First-principles data

Crystal; Symmetry; Case; Method; Remark; Result
SbB4N5; I-4; -; DFT-PBEsol; -; "ρ 5.120 g cm⁻³; average nearest-neighbor distance 1.642 Å; length of lattice vector a 6.095 Å; c lattice constant 4.103 Å; mean bond length between the Sb site and its 4 nearest neighbours 2.176 Å"
ordered Al0.75Ga0.25; Pm-3m; -; HISS; doubtful; electronic density of states near the Fermi level (within about 0.2 eV) 0.322 states/eV per atom
Ge2H2Cl4; P21/c; -; DFT (LDA); -; directionally averaged hole effective mass (harmonic mean) 1.524 mₑ
scheelite-type calcium tungsten oxide; -; +1.5% uniaxial strain parallel to [001]; GW (G0W0@PBE); -; theoretical energy band gap 6.09 eV